Computed values

- YWN3 (P21/m), at 300 K: r2SCAN meta-GGA median heat-carrier speed in the least thermally conductive direction 2.1 km s⁻¹, median relaxation time τ of the heat carriers in the most thermally resistive direction 15 ps
- Mg4 Mn1 S1 Te4 (I-4, #82), at 300 K: r²SCAN+rVV10 phonon thermal conductivity (κph) 6.8 W/m·K, isotopically pure κph 7.0 W/m·K, lattice thermal conductivity at a grain size of 100 nm 2.6 W/m·K, phonon thermal diffusivity Dph 5.4 mm²/s, heat capacity at constant volume (Cv) 1.27 MJ/(m³ K), heat-capacity-weighted relative anharmonic linewidth (% of phonon frequency) 1.1